| compound | space group | system | theory | remark | energy ħω_pl of the lowest plasma resonance (highest-conductivity or mean polarisation) [eV] |
|---|---|---|---|---|---|
| Ta2N | P-3m1 | - | r2SCAN, for the best-conducting or the mean polarisation | - | 22.87 |
| NaMo$_{2}$O$_{6}$ | Fm-3m, cubic | - | r2SCAN, for the best-conducting or the mean polarisation | - | 1.77 |
| ordered Na$_{0.5}$Li$_{0.5}$Pd | P-6m2, hexagonal | wavelength: 633, thickness: 10 | r2SCAN, for the best-conducting or the mean polarisation | - | 7.20 |
| NdYSbTe$_{3}$ | Pmm2, orthorhombic | wavelength: 633, thickness: 10 | r2SCAN+rVV10, for the best-conducting or the mean polarisation | above a zero of ε1 at 1.84 eV that is too damped to count | 15.69 |
| PdPo2 | P-3m1 | wavelength: 633, thickness: 10 | PBE, for the best-conducting or the mean polarisation | - | 13.13 |
| YCo3B2 | P6/mmm | - | r2SCAN, for the best-conducting or the mean polarisation | above a zero of ε1 at 1.28 eV that is too damped to count | 13.52 |
| CaInSn$_{3}$Sb$_{3}$ | Pm-3m, cubic | - | r2SCAN+rVV10, for the best-conducting or the mean polarisation | - | 14.33 |
| ScTa2AlC2 | P63/mmc | wavelength: 633, thickness: 10 | PBEsol, for the best-conducting or the mean polarisation | above a zero of ε1 at 1.00 eV that is too damped to count | 20.18 |
| SrCd$_{3}$ | Cmcm, orthorhombic | - | r2SCAN, for the best-conducting or the mean polarisation | - | 8.25 |
| AuSb$_{8}$ | P-3m1, trigonal | wavelength: 633, thickness: 10 | PBEsol, for the best-conducting or the mean polarisation | above a zero of ε1 at 0.39 eV that is too damped to count | 15.97 |
| LuPt | Pm-3m | - | r2SCAN, for the best-conducting or the mean polarisation | - | 11.57 |
| YC | C2/m | - | r2SCAN+rVV10, for the best-conducting or the mean polarisation | - | 13.83 |
| BaAg$_{2}$Bi$_{2}$ | P2$_{1}$/m, monoclinic | - | r2SCAN+rVV10, for the best-conducting or the mean polarisation | above a zero of ε1 at 1.65 eV that is too damped to count | 10.66 |
| Li$_{6}$HgBi | P-6m2, hexagonal | - | r2SCAN+rVV10, for the best-conducting or the mean polarisation | above a zero of ε1 at 1.92 eV that is too damped to count | 10.80 |
| BaAc$_{2}$Te$_{3}$S$_{3}$ | Pmmn, orthorhombic | - | r2SCAN+rVV10, for the best-conducting or the mean polarisation | - | 2.63 |
| SrZnSbAs | P4/nmm | - | r2SCAN, for the best-conducting or the mean polarisation | above a zero of ε1 at 1.98 eV that is too damped to count | 13.91 |
| CaY3Pd4 | Im-3m | wavelength: 633, thickness: 10 | PBEsol, for the best-conducting or the mean polarisation | above a zero of ε1 at 2.85 eV that is too damped to count | 10.79 |
| LiBi2 | P4/mmm | - | r2SCAN, for the best-conducting or the mean polarisation | - | 4.59 |
| SrIn$_{2}$C$_{4}$ | P6/mmm, hexagonal | - | r2SCAN+rVV10, for the best-conducting or the mean polarisation | above a zero of ε1 at 1.43 eV that is too damped to count | 8.22 |
| Y$_{2}$Co$_{2}$I | P6$_{3}$/mmc, hexagonal | - | r2SCAN+rVV10, for the best-conducting or the mean polarisation | - | 14.73 |
| HgNbS$_{2}$ | P-6m2, hexagonal | - | r2SCAN+rVV10, for the best-conducting or the mean polarisation | - | 1.50 |
| K$_{2}$Mg$_{2}$BiSb$_{2}$ | P4/nmm, tetragonal | - | r2SCAN, for the best-conducting or the mean polarisation | - | 1.94 |
| YPt | Pm-3m, cubic | - | r2SCAN, for the best-conducting or the mean polarisation | - | 10.96 |
| Sc$_{2}$TiPt$_{3}$ | Immm, orthorhombic | - | r2SCAN, for the best-conducting or the mean polarisation | above a zero of ε1 at 2.92 eV that is too damped to count | 12.24 |